KLaNbMoO6 in P63/mmc, hexagonal was studied in r²SCAN, where its calculated least direct gap equals 0.38 eV. CeRh2Si in Cmcm, orthorhombic was studied in GGA-PBE, where its formation energy equals -0.99 eV/atom. Within r2SCAN+rVV10, Fe2ReO6 in P42/mnm is found to have a density of 6.98 g/cm³, an energy above competing phases of 47 meV/atom and a cohesive energy of 5.59 eV/atom. Mo2TeBr5 in C2/m, monoclinic was studied in HSE, where its calculated least direct gap equals 2.17 eV.